1. reaction of Zr(OH)F$_3$ with H$_2$O to form Zr(OH)$_2$F$_2$ and HF in the gas phase: ωB97X-D3(BJ) entropy of the singlet transition state relative to the separated reactants at 298 K and 1 bar -134.2 J/(mol K), ZPE contribution to ΔH‡ relative to the separated reactants on the singlet surface -0.3 kJ/mol
2. bare h-La$_2$O$_3$(0001), band of the antisymmetric La-O stretch of O bonded to three La and Si (2 modes per cell) at the reacting site after the step SiMe3(NMe2) → SiMe3* + NMe2*, 1.2 nm² supercell: r2SCAN+rVV10 (remark: not checked against measurements; the product may have lower forms; less sure, as it couples to atoms that were held) IR band intensity per simulation cell (electric field along the surface normal) 0.8 km/mol
3. hydroxylated monoclinic ZrO2(-111), with 4.5 bridging OH per nm², C atom (bonded to H, C and N; 1.6 Å above the adsorbate-free surface's top heavy atom) of intact adsorbed imidazole, coverage 0.75 per nm²: PBEsol ΔSCF on r2SCAN+rVV10 geometries (remark: its lab check passed, but had no case like this) C 1s core ionization energy (relative to the vacuum level of the surface with no adsorbate, calibrated using one experimental peak) 290.62 eV
4. amorphous oxide with a metal composition of In:Ga:Zn = 2:3:1, In atom (bonded to 5 O; 3.14 Å from the defect) at an O vacancy holding two H (charge 0; as two H on metals; the missing O was bonded to 2 In and 1 Ga; nearest metals Ga at 1.8 Å, In at 2.1 Å, In at 2.5 Å, Ga at 3.0 Å and Zn at 3.0 Å): HSE06 on r2SCAN geometries (remark: such values missed their lab check, which had only other elements; a learned potential made the glass) nuclear quadrupole interaction constant C_Q(¹¹⁵In) -236 MHz
5. transition state for diffusion of P into the Si-terminated C49-TiSi2(021) surface, axes a < c < b, 1.2 P atoms/nm², between its most stable site on the surface and that up to 2.37 Å deep: rev-vdW-DF2 (remark: the real surface would probably be partly covered by its own adatoms; the saddle leads to a state with a displaced host atom) P height above the topmost atoms of the clean surface -2.31 Å, shortest P–Si distance 2.21 Å, shortest P–Ti distance 2.36 Å, P Bader charge -1.50 e
6. short-circuited Ir(001)/PbZr$_{0.5}$Ti$_{0.5}$O$_3$(001)/Ir(001) capacitor with a tetragonal P4mm film, 17 cation planes thick, ending in PbO, ordered alloy, fcc Ir strained to fit the film, abrupt single-domain model: PBEsol on r2SCAN+rVV10 geometries (remark: not checked against measurements) out-of-plane internal field E$_{int}$ in the film (positive if parallel to the polarization) 0.2 MV/cm
7. rutile magnesium fluoride (P4$_2$/mnm), niobium substitutional on magnesium: r2SCAN (remark: the spin is unsure) unpaired electron count at charge +3 0.0, unpaired electron count at charge +2 1, unpaired electron count at charge +1 2, unpaired electron count at charge 0 3, on-site magnetic moment of Nb in the +2 charge state, integrated over the PAW sphere 0.82 Bohr magnetons, on-site magnetic moment of Nb in the +1 charge state, integrated over the PAW sphere 1.61 Bohr magnetons
8. *CH$_3$O → *CH$_3$ + *O on Ni$_2$Al$_3$(10$\bar{1}$1) (Al-terminated): r2SCAN+rVV10//rev-vdW-DF2 (remark: not checked against measurements) ΔE$_{rxn}$ (species adsorbed separately) -1.68 eV